Calculated properties

compound	space group	system	functional	remark	result
zirconium(IV) carbide	#225	Ni impurity, Δμ_i ≤ 0 and vacancy E_f ≥ 0 as the only bounds on the rich limits, no limits from other compounds	r²SCAN	this method missed its lab check; this route is in doubt	equilibrium activation energy of diffusion by Zr vacancies, from its most stable site (Zr-rich) 12.38 eV; equilibrium activation energy of diffusion by Zr vacancies, from its most stable site (C-rich) 8.95 eV
Ga2O3 in the amorphous phase	-	Ga atom (bonded to 5 O; 3.32 Å from the defect) at an O vacancy (charge 0; the missing O was bonded to 3 Ga; nearest metals Ga at 2.1 Å, Ga at 2.1 Å, Ga at 2.3 Å, Ga at 3.0 Å and Ga at 3.2 Å)	r²SCAN	such values missed their lab check; a learned potential made the glass	quadrupole coupling C_Q of ⁷¹Ga 17.3 MHz; field-gradient asymmetry η 0.49
clean (111) surface of aluminum	-	surface Al atom (bonded to 9 Al, and to O of the adsorbate; level with the adsorbate-free surface's top heavy atom; one of 2 alike) beside reacted H2O2 (split into H2O (on Al) and O (on Al)), surface coverage 0.91 nm⁻²	r²SCAN on r²SCAN+rVV10 geometries	other products may be lower	Bader charge of Al (ground state) 0.65 e; Bader charge of Al (with the core hole, counting its charge) -0.57 e
gas-phase reaction CoCp2 + Si(NH2)4 → Co(NH2)Cp + Si(NH2)3(cyclo[CHCHCHCHCH])	-	second reactant: a molecular model of an amino group; surface modeled: silicon nitride	ωB97M-V//ωB97X-D3(BJ)	not checked against measurements; DFT didn't confirm the whole path; the saddle lies below the separated products; another of the model's groups binds in the highest saddle, which may lie too low; part of the path wasn't followed, so the barrier may be higher	transition-state enthalpy at 298 K (relative to the separated reactants, doublet path) 123.8 kJ/mol
ditantalum carbide	#164	Rh incorporated on the C sublattice (Rh_C)	r²SCAN	-	Bader charge of Rh -1.64 e; magnetic moment of Rh 0 μB; relaxation volume 16.3 Å³; shortest Rh-Ta distance 2.29 Å
antipolar o-Hf0.5Zr0.5O2 (Pbca) with 12.5% Ga cation substitution compensated by 3.12% vacancies on the O sublattice	-	0% biaxial strain relative to the polar phase's (111) plane, lowest-energy orientation for this phase, one Hf14Zr14Ga4O62 SQS cell	LDA	not checked against measurements	shortest edge of the pseudocubic cell 4.957 Å; middle edge of the pseudocubic cell 5.006 Å; longest edge of the pseudocubic cell 5.178 Å
zinc-blende InP	F-43m	N on P's site next to P on In's site, charge +1, spin 1/2, about C3v symmetry, nucleus: P with 1 P at 2.26 Å and 3 In at 2.61 to 2.65 Å, 4.57 Å from the atom with the most spin, mean of 3 alike	DD-PBE0 on HSE06 geometries	this charge is never the stable one; the isotropic part lacks core polarization	isotropic ³¹P hyperfine coupling a 6.59 MHz; axial ³¹P hyperfine coupling b (A∥ = a + 2b) 5.16 MHz
amorphous InGaZnO4 surface model (OH coverage = 6.9 nm⁻²)	-	band of the bend of OH bonded to two Zn (mixed with the bend of OH bonded to Ga and In; the lower in wavenumber of 2 such; one mode per cell) at the reacting site after the step O-SiH2(NEt2)* + H2O → O-SiH2(OH)* + HNEt2 (earlier: SiH2(NEt2)2 binds at O-H and loses NEt2 as HNEt2), lateral cell size 1.2 nm²	PBEsol	not checked against measurements; one small patch, and a learned potential made the glass; the product may have lower forms	infrared intensity (per cell, field normal to the surface) 1.9 km/mol